First-principles data

F diffusion along the coincidence interface of Ir(111) with Ta-terminated WC-type TaN(0001), matched at 16:13 surface cells, rotated by 13.9°, TaN strained by 2.7% and 2.7% by r2SCAN (remark: this method missed its lab check; an idealized interface) -> migration barrier of the interstitial F (along [-101]) 3.75 eV, migration barrier of the interstitial F (along [1-21]) 3.75 eV
F diffusion along the Σ11 (332)[1-10] symmetric tilt grain boundary in bcc W by RPBE (remark: the same calculation in r2SCAN missed its lab check) -> migration barrier of the interstitial F (along [1-10]) 2.39 eV, migration barrier of the interstitial F (along [11-3]) 0.93 eV